DFT results

According to PBE+D3(BJ), Ga₄SeS₃ (Cm) has an atomic volume of 22.5 A^3/atom.
At the r2SCAN level, In substituting for Ge in GeSiO4 (C2221) (1 in 4) (remark: doubtful: it includes the strain energy of another functional's geometry) shows a substitution energy of 3.54 eV.
At the Stillinger-Weber (force field) level, Zn₅S₃SeTe (Imm2) shows a lowest optical-branch frequency at the BZ center (negative for an imaginary mode) of 56.05 cm-1.
At the HSE06 level, P_S in a sheet of MoSTe (8.33% P substitution) shows a computed largest spacing between adjacent energy levels near the Fermi level of 0.825 eV, a computed ε(lowest unoccupied) − ε(highest occupied) of 0.716 eV, a net magnetic moment of the simulation cell (spin only) of 1 Bohr magnetons and a largest local magnetic moment (spin contribution) of 0.183 Bohr magnetons.
According to PBE+D3(BJ), Sb_S in WNbS₂Se₂ (P6̄m2) (substitution level 1/8) has an average DOS within approximately ±0.4 eV of the Fermi level of 0.405 states/eV per atom.
According to PBE+D3(BJ), V_Se⁰ (site 2 of 5) in Bi₆TeSe₅ (P3m1) (36-atom simulation cell) has a mean outward relaxation of the nearest neighbours around the defect of -0.249 Å and a maximum atomic displacement in the host lattice of 0.250 Å.
At the rev-vdW-DF2 level, As_Se (site 2 of 4) in ZrHf₃Se₈ (P2/m) (substitution level 1/16) shows a substitution energy of 1.92 eV.
At the PBEsol level, the (110) surface of D03 GaFe₃ (slab thickness = 4.0 Å) shows a net magnetization of 1.83 μ_B/atom.
At the rigid-ion Morse (force field) level, the (010) surface of MgZnO2 (Cmmm) (3.9 Å film) shows a surface energy σ of 3.03 J m-2.
According to PET-OMat-S (machine-learned potential), Ni6CuInAu4 (Pmm2) has a formation energy of 0.10 eV per atom.
At the HSE06@PBE level, the (112̄0) surface of ZnSiN₂ (P3m1) (slab thickness = 10.7 Å) shows a computed Eg of 2.36 eV.
At the RPBE level, Sb4Se3SI4 (Pm) (remark: doubtful: it includes the strain energy of another functional's geometry) shows an energy of mixing ΔE_mix (reference states: SbSI and SbSeI, both in space group P21/m) of 1.284 meV atom⁻¹.